First-principles data

Compound  Symmetry  System  Theory  E_strained − E_unstrained [meV/atom]  Uniaxial stress σ (positive in tension) [GPa]
Ga₂AlAs₃  Imm2  +1.6% strain along [010], no Poisson relaxation  PBEsol+D3(BJ)  2.437  2.174